According to PBEsol on rescaled r2SCAN geometries, a substrate-free layer, 0.72 nm thick, parallel to the (100) plane of cubic AlNi (No. 221) (5 atomic layers, both faces Al-terminated, with 6.1 N atoms/nm² adsorbed in an ordered layer on the top face, 300 K, current along [010]) (remark: not checked against measurements) has a Sharvin conductance per unit width with E$_{F}$ shifted by -0.2 eV of 7.87 G₀/nm, a Sharvin conductance per unit width with E$_{F}$ shifted by -0.1 eV of 7.50 G₀/nm, a Sharvin conductance per unit width with E$_{F}$ shifted by +0.1 eV of 7.77 G₀/nm and a Sharvin conductance per unit width with E$_{F}$ shifted by +0.2 eV of 7.63 G₀/nm.